Calculated properties

C₅H₅Cs (No. 62), p-type transport by HSE06 + spin-orbit coupling (remark: The holes are so heavy that they may hop rather than move in bands, which the calculation assumes) → maximum S²σ/τ at 300 K 18 ×10¹⁰ W/(m K² s), maximum S²σ/τ at 600 K 21 ×10¹⁰ W/(m K² s), maximum S²σ/τ at 900 K 21 ×10¹⁰ W/(m K² s)
β-BaZrF₆, n-type carriers by HSE06 + spin-orbit coupling (remark: The electrons are so heavy that they may hop rather than move in bands, which the calculation assumes) → maximum S²σ/τ at 300 K 8.3 ×10¹⁰ W/(m K² s), maximum S²σ/τ at 600 K 10 ×10¹⁰ W/(m K² s), maximum S²σ/τ at 900 K 11 ×10¹⁰ W/(m K² s)